Computed values

With DFT (PBEsol), we obtain for Hg4SrAs2 (R-3m) (-1.6% uniaxial strain along [11-20]) (remark: doubtful) a strain energy of 0.560 meV/atom.
With r2SCAN meta-GGA, we obtain for V6Cu3Ag (Amm2) a unit-cell edge length a of 4.302 Å, a cell length b of 4.301 Å, a c lattice constant of 14.22 Å, a theoretical density of 7.625 g/cm^3, a ⟨dNN⟩ of 2.546 Å and a minimum first-shell coordination distance d_min of Ag of 2.556 Å.
With HSE06 hybrid DFT, we obtain for Ag₃Ba₄Rh (R3̄m) a heat of formation of -0.21 eV atom⁻¹.
With DFT (PBEsol), we obtain for Ge2SeTe (Cm) a V/N of 24.0 Å3/atom.
With r²SCAN+D3(BJ), we obtain for COP₂Se₂ (P2₁2₁2₁) a median ħω of optical transitions of 3.614 eV.
Calculations on F₆Mn₂Pb (P3̄1m) (on the lattice of PbCo2F6) with WC (remark: doubtful) yield a harmonic mean of the directional hole effective masses of 2.821 m_0.
Calculations on pyrite platinum pernitride with DFT-LDA yield a harmonic mean of the directional hole effective masses of 0.273 m_0.
Calculations on CoSiTa (Pnma) with r2SCAN meta-GGA yield a heat of formation of -0.68 eV atom⁻¹.
With GW (G₀W₀@r²SCAN), we obtain for AlSe (P63mc) (on the lattice of GaSe) a calculated lowest direct bandgap of 3.255 eV.
With HSE06 hybrid DFT, we obtain for BiLiMgPt (F4̄3m) a V/N of 18.2 Å3/atom.
Calculations on pilsenite (Bi4Te3) (R-3m) with HSE06 hybrid DFT yield a calculated VBM–CBM gap of 0.00 eV.
Calculations on FMnO (P4₁2₁2) with DFT (PBEsol) (remark: not the ground state) yield a V/N of 10.6 Å3/atom.